DFT results

We ran DFT-r2SCAN on As4 Ga1 In7 Sb4 (Pm, no. 6) and found that its lattice constant a is 7.699 Å, its lattice constant b is 4.438 Å, its lattice constant c is 14.76 Å, its density is 5.551 g/cm³, its mean distance to the nearest neighbour is 2.670 Å and its β of the conventional cell is 100.1 °.